According to DFT-r2SCAN, a (0001)-oriented surface of LiNO3 (R-3c) (top layer a half-occupied layer of Li, then NO3) has a Li surface-atom displacement along the outward normal, referenced to the slab center of -0.73 Å.

According to r2SCAN+rVV10, a (100)-oriented surface of Cs2Te2 (Pbam) (top layer Cs, then Te) has a Cs surface-atom displacement along the outward normal, referenced to the slab center of -0.05 Å.